DFT results

Within r²SCAN, Ni5Pt2Fe3(110) (P4/mmm, tetragonal) (5.5 Å thick) is found to have a net moment of 1.41 μB per atom.

The (110) surface of RbK2H2F (I4/mmm) (8.4 Å film) was studied in HSE06, where its distance between the film's outermost nuclei equals 5.714 Å and its shortest distance between two atoms equals 2.771 Å.

An As-for-Se substitution (6-fold site) in ZrPbK2Se4 (P2/m, monoclinic) (on 1 of 16 sublattice sites) was studied in PBEsol (remark: doubtful), where its substitution energy equals 1.77 eV.

Hg3SnSe4 (I-42m, tetragonal) was studied in PBEsol, where its energy of formation equals -0.17 eV per atom.

Neutral Cu on the Y site in CuY3Mg3Ge2 (P-62m, hexagonal) (periodic cell with 27 atoms) was studied in r2SCAN+D3(BJ)-ATM, where its density of states within about 0.4 eV of the Fermi level equals 0.294 states/eV per atom.

Ga2Rh4La3(010) (C2/m, monoclinic) (8.4 Å thick) was studied in HSEsol, where its work function equals 3.21 eV.

Al2Pt2MgCa(10-10) (P-3m1, trigonal) (15.2 Å thick) was studied in r²SCAN, where its surface energy equals 1.66 J/m².

Within r2SCAN-L, Pd2TiZr (P4/mmm, tetragonal) (remark: doubtful: it includes the strain energy of another functional's geometry) is found to have an energy of formation of -0.51 eV per atom.